Simulation summary

* Mn3CuAu2Sn2 (Amm2, orthorhombic), +2% [100] uniaxial strain: vdW-DF-C09 magnetization M 1.22 μ_B/atom
* TaNbTe8 (P422): PBE mean atomic volume 30.2 A^3/atom
* SnZn5S6 (P3m1, trigonal): PBE+D3 formation energy -0.78 eV atom⁻¹
* Ga4AsSb3 (R3m, rhombohedral): PBEsol mean atomic volume 27.1 A^3/atom
* Y3C2I (P-3m1, trigonal): PBEsol formation energy -0.75 eV atom⁻¹
* AlB2-type ScB2: PBE theoretical E_gap 0.00 eV; vs experiment: band gap = 0 eV (a metal, no gap)
* In2PSb (P3m1, trigonal), at a pressure of 2 GPa: LDA density of states within about 0.2 eV of the Fermi energy 0.051 states/eV per atom
* Cs2TlVF6 (Fm-3m, cubic): PBEsol magnetization M 0.20 μ_B/atom
* NbMoN2 (Imm2), -1.5% biaxial strain in the (001) plane: MACE-MPA-0 (machine-learned potential) mean atomic volume 10.3 A^3/atom
* ScAlO3 (I4/mcm, tetragonal), at a pressure of 16 GPa: WC electron effective mass 1.06 m_0
* CdHgPCl (Pmm2, orthorhombic), (010)-plane biaxial strain: -2.4%: PBE lattice parameter along the a axis 4.546 Å, unit-cell edge length b 4.413 Å, c lattice constant 5.660 Å, calculated density 5.549 g cm⁻³, average nearest-neighbor distance 2.528 Å, shortest Hg–X distance (X in the first shell) 2.445 Å
* GaAlNP (P3m1, trigonal), +1.2% [11-20] uniaxial strain: PET-OMat-S (machine-learned potential) (remark: without LO-TO splitting) highest optical phonon frequency at Γ 646 cm⁻¹